First-principles data

formula; space group; system; functional; remark; result
HfCp(NMe2)3 adsorbed on GaN(0001), with OH on three in four of the top Ga atoms and H2O on the rest; -; coverage 0.95 per nm², intact; r²SCAN+rVV10; "not checked against measurements; the slab has an unscreened polarization field; the surface is metastable, as it has a lower form"; E_ads (negative for stable adsorption) -0.82 eV
low-cristobalite SiO2(101) (single-silanol coverage: 4.9 nm⁻²); -; gain peak (mostly the antisymmetric deformation of CH3 bonded to N) in the infrared difference spectrum (after less before, reacting groups only, field normal to the surface, 20 cm-1 line width) of the step O-H* + HfCp(NMe2)3 → O-Hf(C5H5)(NMe2)2* + HNMe2, 1.6 nm² cell; r²SCAN+rVV10; "such values missed their lab check in r2SCAN+rVV10; the product may have lower forms"; harmonic wavenumber 1485 cm-1
InGaZnO4; P2/m; tungsten-on-indium substitution adjacent to an oxygen self-interstitial, with its cations ordered, on the In site with 6 O neighbours at a mean 2.19 Å, net spin 1 μB at charge +2 and 0 μB at charge +1, in a metastable form at charge +1; HSE06; "one charge is never the lowest (negative U); such values missed their lab check"; "structural relaxation energy of the q = +2 state from the atomic positions of the q = +1 state 1.33 eV; Huang–Rhys factor in charge state +2, starting from the geometry of charge state +1 55; accepting-mode phonon energy ħΩ for charge state +2, along the +2/+1 configuration coordinate 21 meV; structural relaxation energy of the q = +1 state from the atomic positions of the q = +2 state 1.40 eV; Huang–Rhys factor in charge state +1, starting from the geometry of charge state +2 52; accepting-mode phonon energy ħΩ for charge state +1, along the +2/+1 configuration coordinate 24 meV"
Mg in place of Hf at the 180° domain wall on (100) in polar orthorhombic (Pca21) HfO2; -; with the tetragonal pattern reversed and the polar layers in register, charge -2, defect at (0, 0, 0) of the non-polar parent's cell, one defect per 51 Å² of wall; LDA on r²SCAN+rVV10 geometries; "not checked against measurements; uncorrected for its images' field, which can attract the wall"; "energy of attraction between the defect and the domain wall (negative if they repel) 0.319 eV; abs(E_domain 1 − E_domain 2) of the defect 0.001 eV"
bare 4H-SiC(11-20); -; etch step F2(g) → F (on 1 C) + F (on 1 Si) (F2 breaking its F-F bond), 1.07 nm² cell; rev-vdW-DF2//r²SCAN+rVV10; not checked against measurements; ΔE_rxn (separated reactants → product) -6.68 eV
non-crystalline In–Ga–Zn oxide with [In]:[Ga]:[Zn] = 2:1:3; -; "In atom (with a share of the trapped electrons; neighbours O at 2.10, 2.10 and 2.38 Å; nearest metal Zn at 2.64 Å; 1.61 Å from the defect) at an O vacancy (charge 0; the missing O was bonded to 2 In and 2 Zn; nearest metals In at 1.6 Å, Zn at 1.8 Å, In at 2.3 Å, Zn at 2.5 Å and Zn at 3.4 Å)"; r2SCAN; "such values missed their lab check, which had only other elements; a learned potential made the glass; the sign means little, as η is near 1"; "¹¹⁵In NQCC (C_Q) 365 MHz; asymmetry parameter η of the electric field gradient tensor 0.99"
gas-phase abstraction Co(EtCp)2 + H → Co(cyclo[C(CH2CH2)CHCHCHCH])(EtCp) + H2; -; -; r²SCAN-D4//ωB97X-D3(BJ); "the same calculation in ωB97M-V missed its lab check on transition metals' reaction enthalpies; a species has a lower, rearranged form"; ΔH of reaction at 298 K -28.2 kJ mol⁻¹
Ta on Hf's site near the interface of monoclinic HfO2(001) on amorphous SiO2; -; 1.0 Å into the monoclinic HfO2 from interface 2, at a site bonded to 7 O; TASK; "one site in one model; the same calculation in HSE06 missed its lab check"; effective correlation energy U_eff at charge state 0 0.58 eV
F-43m InSb containing 4.5×10²⁰ cm⁻³ of Mg_In defects (3.12% of In sites); -; periodic array of neutral dopants, at the undoped r2SCAN+rVV10 lattice, no spin-orbit coupling; r2SCAN; not checked against measurements; "Fermi level depth below the valence band maximum (undoped host, rigid-band approximation, same hole concentration) 0.200 eV; rigid-band density of states at the Fermi level of the undoped host at the same hole concentration 3.6e+21 per eV per cm³"
the aqueous cleavage of the Sn-O bond of Sn(OH)3-OIn(OH)2(H2O) (a cluster model of an oxide of In, Ga, Zn or Sn, such as IGZO or ITO) by OH⁻; -; 3 further explicit waters, etchant at 1 mol/L, hydrolysis; LC-ωPBE-D3(BJ)/SMD//B3LYP-D4; "this method missed its lab check; includes the metal's uptake of water; the metal may hold too few waters; forms with a further bridge, which can be much lower, were left out"; ΔG of the product complex vs. separated reactants (25 °C) -92.1 kJ mol⁻¹
interstitial H near the interface of Al2O3 on cation-terminated In0.5Ga0.5As(001); -; 4.4 Å into the amorphous Al2O3 from interface 1, the upper cation-terminated (001) face of In0.5Ga0.5As against Al2O3, bonded to 1 O at charge +1, bonded to 1 Al at charge -1; HSE06; one site in one model; "total spin magnetization in charge state 0 1 Bohr magnetons; IAO partial charge on H (charge state 0) 0.05 e; largest Hirshfeld atomic magnetic moment, on H, in charge state 0 0.75 Bohr magnetons"
a bilayer of SnSSe (S-Sn-Se from the bottom) on SnSe2 sliding from AbC AcB to AbC BaC stacking; -; sites lettered from the bottom, anions in capitals, strained to a common lattice; optB86b-vdW; "not checked against measurements; sensitive to the choice of valence shells"; "interlayer binding energy in AbC BaC stacking 20.88 meV/Å²; sliding barrier per cell (AbC BaC start) 25.94 meV per unit cell; areal energy barrier to sliding, leaving the AbC BaC stacking configuration 2.086 meV/Å²; sliding barrier per cell (AbC AcB start) 20.26 meV per unit cell; max. interlayer shear stress τ_max leaving AbC BaC stacking order 480 MPa"
diffusion of the pair of substitutional Sn and a vacancy on Ni sites along the Σ3 (111)[1-10] symmetric tilt grain boundary in CsCl-type NiAl; -; -; r2SCAN; not checked against measurements; segregation energy relative to the same defect in bulk NiAl (negative = favourable) -2.06 eV
first transition state in the aqueous oxidation of the Si-Si bond of SiF-Si at a corner of a ten-atom cage cut from silicon and capped with H, as on a (111) face (a cluster model of silicon) by H2O2 with F⁻; -; "3 further explicit waters, etchant at 1 mol/L, its parts already together, multistep oxidation; at this point: Si-O forms and 2 H transfers"; B3LYP-D4/C-PCM; -; "Si-Si bond distance (bond to the leaving group) 2.359 Å; imaginary-mode frequency ν_i (magnitude) 586 cm-1; incipient Si–O bond length 2.152 Å; ∠(incoming group···central atom–leaving group) 82 deg"
bare hexagonal La2O3(0001); -; ordered monolayer of the phosphonic acid C18H39O3P (R-PO(OH)2 → RPO3H* + H*, R = octadecyl, H* on a surface anion); r²SCAN+rVV10 on rev-vdW-DF2 geometries; "this kind of calculation missed its lab check; at one density or more, protons moved, so the layer isn't quite the equation's product; at one density or more, includes a rearrangement of the surface"; surface coverage that minimizes the energy per molecule (out of 2.99, 3.74 and 4.99) 2.99 molecules/nm²
CH3C(CH)NH2 adsorbed on Pt(111); -; -; r²SCAN+rVV10//rev-vdW-DF2; the same calculation in rev-vdW-DF2 missed its lab check; energy of formation from CH4(g), NH3(g) and H2(g) 1.86 eV
rock-salt PbSe; Fm-3m; Te on Se's site; DD-RSH-CAM; this method missed its lab check; only stable charge state 0.00 e
O-site F dopant in amorphous InGaZnO (In/Ga/Zn = 3/2/1); -; at an O site originally bonded to Ga at 2.00 Å, In at 2.15 Å, In at 2.17 Å, In at 2.23 Å; HISS; "a learned potential made the glass; not checked against measurements; one site in one model"; Fermi level, counted upwards from the conduction band minimum, at which the ion takes two electrons and parts into a neutral O vacancy and a distant ion (charge +1) 0.78 eV
cubic In2O3; -; magnesium-on-indium substitution, on the In site with 6 O neighbours at a mean 2.19 Å, net spin 2 μB at charge +1 and 1 μB at charge 0; HSE06 + one-dimensional multiphonon theory; "the same atoms are lower as another defect; from an extrapolated curve; other routes probably dominate; such values missed their lab check badly, and real capture can be far faster"; "electron trapping cross-section at 300 K, direct multiphonon mechanism, trap charge +1 before capture 4.5e-18 cm²; electron trapping cross-section at 150 K, direct multiphonon mechanism, trap charge +1 before capture 7.1e-19 cm²; electron trapping cross-section at 450 K, direct multiphonon mechanism, trap charge +1 before capture 1.5e-17 cm²; electron capture coefficient C_n at 300 K by direct multiphonon capture, initial charge state +1 1.1e-10 cm³/s; E_a of the electron capture cross section around 300 K, defect initially in charge state +1 0.08 eV"
non-crystalline In–Ga–Zn oxide with [In]:[Ga]:[Zn] = 1:1:2; -; "O atom (bonded to 1 In, 1 Ga and 1 Zn; 3.35 Å from the defect) at interstitial H (charge -1; as a hydroxyl; nearest metals Zn at 2.4 Å, Zn at 2.5 Å, Zn at 2.6 Å, Zn at 2.7 Å and In at 2.8 Å)"; r2SCAN; "not checked against measurements; a learned potential made the glass; it may ionize in a larger cell; metals trap two of the electrons, and in HSE06 such forms are almost never as stable as charge +1; without the cell's charged background, about 0.2 eV higher per unit of positive charge; with the core hole its sign may differ"; "initial-state O 1s binding energy relative to the average for oxygen in the defect-free film -0.33 eV; initial-state contribution to the O 1s binding energy shift, referenced to the same atom with no defect present -0.16 eV"
one Si atom on free-standing monolayer 1H-MoS2 with two S vacancies, one in each face and as close as they can be; -; -; r²SCAN+rVV10; "r2SCAN+rVV10 missed the one such barrier measured; bonds of the sheet break open; only between two bound sites, not for getting free; assumes that the spin changes freely"; energy barrier for passing through the sheet from the landing site 2.48 eV
zinc-blende ZnS; -; chlorine hopping between interstitial positions, path: the lowest for long-range travel, charge +1; r2SCAN; "a rival form or path lies close; not checked against measurements"; "volume of migration, defined as +∂E_m/∂p -1.0 Å³; biaxial strain sensitivity of the activation energy for migration, (001) plane, tension positive, signed minimum over orientations -27 meV/%; rate of change of the diffusion barrier with equibiaxial tensile strain in the (001) plane, highest value over orientations 65 meV/%; min. dE_m/dε over orientations (uniaxial stress ∥ [110], tensile ε > 0) -14 meV/%; max. dE_m/dε over orientations (uniaxial stress ∥ [110], tensile ε > 0) 36 meV/%"
amorphous-phase Ga2O3; -; "H atom (neighbours Ga at 1.54 Å (which has 5 O), Ga at 2.13 Å (3 O); nearest O at 2.32 and 2.52 Å) at an O vacancy holding one H (charge -1; as H on metal; the missing O was bonded to 3 Ga; nearest metals Ga at 1.7 Å, Ga at 1.7 Å, Ga at 2.0 Å, Ga at 3.3 Å and Ga at 3.3 Å)"; LAK on r²SCAN geometries; "such values missed their lab check, which had only other elements; a learned potential made the glass; metals trap two of the electrons"; "²H NMR quadrupolar coupling parameter C_Q 0.092 MHz; asymmetry parameter η of the electric field gradient tensor 0.00"
non-crystalline In-Zn oxide of metal composition In:Zn = 1:2; -; "H atom (neighbours Zn at 1.75 Å (which has 5 O), Zn at 1.77 Å (4 O); nearest O at 2.44 and 2.54 Å) at an O vacancy with one H 2.0 Å away (charge 0; as H on metal; the missing O was bonded to 2 In and 2 Zn; the metals nearest to the vacant site are Zn at 1.9 Å, In at 2.0 Å, In at 2.2 Å, Zn at 3.0 Å and Zn at 3.3 Å)"; HSE06 on r²SCAN geometries; "not checked against measurements; a learned potential made the glass; it may ionize in a larger cell; this form is never the stable one in HSE06"; "¹H isotropic hyperfine coupling constant 101 MHz; principal hyperfine parameter A_ii of ¹H (smallest in magnitude) 98.0 MHz; second-strongest principal hyperfine coupling to the hydrogen-1 nucleus 99.0 MHz; ¹H hyperfine coupling tensor principal component (largest in magnitude) 105 MHz"